First-principles data

gas-phase dissociative ionization e⁻ + MoO2(NH2)(iPr-amd) → MoO(NH2)(iPr-amd)⁺ + O + 2 e⁻, iPr-amd: N,N'-diisopropylacetamidinato | r2SCAN-D4//ωB97X-D3(BJ) (remark: not checked against measurements) | thermochemical threshold energy at 0 K: 11.77 eV
gamma-indium(II) selenide, Co in an interstitial position (Co_i) | HSE (remark: a lower state may be missing; less sure for a partly filled d or f shell; a charge may not be stable; this method missed its lab check) | transition level above valence band (+2/+1): 0.06 eV | transition level below conduction band (+2/+1): 1.08 eV
zircon-type hafnium(IV) silicate, Si–F defect pair (Si_Hf–F_O), charge state 0, C1 symmetry | r²SCAN | bond length F-Si (at the defect): 1.621 Å | net spin moment: 1 μB
H* elimination from adsorbed Ni(iPr-amd)2 to give Ni(CH3CH(CH2)NC(CH3)NCH(CH3)CH3)(iPr-amd)* on Al/Ni-terminated NiAl(110) precovered with 4.9 C2H5/nm², 1.64 nm² cell, iPr-amd: N,N'-diisopropylacetamidinate | harmonic transition-state theory on optB88-vdW//rev-vdW-DF2 (remark: the same calculation in rev-vdW-DF2 missed its lab check on clean surfaces' barriers; the barrier may be too high, as the path starts above the reactants' lowest state; may be too fast, as any rise to the separated fragments isn't counted) | log10 of the forward rate constant in s⁻¹ (200 °C): -11.3 | log10 of the forward rate constant in s⁻¹ (300 °C): -7.3 | log10 of the forward rate constant in s⁻¹ (400 °C): -4.5 | log10 of the reaction probability per collision from the gas (300 °C, if the layer doesn't block it): -15.2
α-PdCl2(110) surface, reaction Pd* + 2 Cl* + PEt3(g) → Pd vacancy + PdCl2(PEt3)(g) at a top Pd atom (originally bonded to 4 Cl), surface area of 1.55 nm² per cell | r2SCAN+rVV10 (remark: not checked against measurements) | overall reaction energy per atom removed: 1.80 eV
In-Ga-Zn oxide (amorphous, 1:1:2 metal atomic ratio), O atom (bonded to 2 In, 1 Ga and 1 Zn at 1.91 to 2.17 Å), quenched, defect-free, sample ID 7 | LAK on r2SCAN geometries (remark: such values missed their lab check; a learned potential made the glass) | quadrupole coupling C_Q of ¹⁷O: -0.92 MHz
PtAl2 in Fm-3m, O at a vacancy of Pt near Pt on Al's site | GGA-PBEsol (remark: not checked against measurements) | formation energy relative to that of interstitial O next to a vacancy of Al: -1.14 eV
amorphous SiO2 with 2.1 OSiMe3 and 2.1 OH per nm², band of the antisymmetric Si-C stretch of CH3 bonded to Si (mixed with the rock of CH3 bonded to Si; 5 modes per cell), 1.5 nm² cell | r2SCAN+rVV10 (remark: such values missed their lab check in r2SCAN+rVV10; one small patch, and a learned potential made the glass; less sure, as it couples to atoms that were held) | harmonic wavenumber (intensity-weighted mean): 691 cm-1 | harmonic wavenumber with D in place of H: 555 cm-1
Si-terminated bare CoSi2(111) surface (outermost trilayer Si-Co-Si), surface Co atom (bonded to 7 Si, and to Ga of the adsorbate; 0.5 Å below the adsorbate-free surface's top heavy atom) beside intact adsorbed GaCl3, θ = 0.91 nm⁻² | RPBE ΔSCF on r2SCAN+rVV10 geometries (remark: its lab check passed, but had no case like this; partly dissociated, with a bond stretched by over 18%; at best metastable, as a reacted form is lower) | core-level Co 2p3/2 binding-energy shift (relative to the substrate's own line): 0.09 eV
Mo3Si (trimolybdenum silicide) in Pm-3n, #223, Sn on the Si site (Sn_Si) | optB86b-vdW on r2SCAN geometries (remark: not checked against measurements) | solution energy (against bulk Sn and bulk Si): 1.72 eV
In-Ga-Zn oxide (amorphous, 2:1:3 metal atomic ratio), Zn atom (bonded to 5 O at 1.95 to 2.31 Å), quenched, defect-free, sample ID 6 | r2SCAN with semicore states (remark: such values missed their lab check; a learned potential made the glass) | quadrupole coupling C_Q of ⁶⁷Zn: 27.0 MHz
the aqueous cleavage of the Si-Si bond of SiH2(NH2)-SiH3 (a cluster model of silicon-rich nitride) by water, 3 further explicit waters, in pure water, associative path | ωB97M-V/SMD//B3LYP-D4 (remark: this method missed its lab check) | electronic energy of the reactant complex relative to the separated reactants: -28.4 kJ/mol | electronic energy of the first transition state relative to the separated reactants (Si-O forms and 4 H transfers): 29.5 kJ/mol | electronic energy of the first intermediate relative to the separated reactants (adduct): -61.4 kJ/mol | electronic energy of the second transition state relative to the separated reactants (Si-Si breaks): 15.0 kJ/mol | electronic energy of the second intermediate relative to the separated reactants (with the bond broken and a new group on the center): 7.9 kJ/mol | electronic energy of the third transition state relative to the separated reactants (H transfer): 15.0 kJ/mol
P42/nmc-phase HfO2 whose cation sites are 6.25% Gd and whose O sites are 1.56% vacant, the vacancies compensating the dopant, Hf30Gd2O63 SQS supercell, one configuration, matched to the polar phase's (111) plane at -1% biaxial strain, own lowest-energy orientation | r2SCAN+rVV10 (remark: this method missed its lab check; the tetragonal cell is distorted, and is tetragonal only on average) | energy relative to the polar Pca21 film: 29.7 meV per formula unit
Al-terminated Al3Ti(110) slab with one Pd atom substituted for Al in its uppermost atomic plane | rev-vdW-DF2 (remark: this method missed its lab check on pure metals) | substitution energy (Pd taken from solid Pd, Al returned to solid Al): -0.30 eV | segregation energy (from the like site 5.4 Å deep, negative if this site is favored): -0.10 eV
wurtzite GaN in P63mc, Ca on Ga's site next to P on N's site, net spin 0 μB at charge +1 and 1 μB at charge 0, in a metastable form at charge 0 | HISS (remark: a lower electronic state was found; one vibration describes it poorly; such values missed their lab check) | Huang Rhys factor (charge +1, from the geometry of charge 0): 39 | effective phonon energy (charge +1, along the +1/0 configuration coordinate): 50 meV | Huang Rhys factor (charge 0, from the geometry of charge +1): 69 | effective phonon energy (charge 0, along the +1/0 configuration coordinate): 35 meV
single Sc impurity in organosilicate low-k glass (SiCOH) with one methyl group for each three Si, q = +2, midgap Fermi level, mean over the most stable site in each supercell | PBEsol on r2SCAN geometries (remark: not checked against measurements; the glass is a bond-switching model) | solution energy (against bulk Sc): 0.96 eV | solution energy (against a free Sc atom): -3.57 eV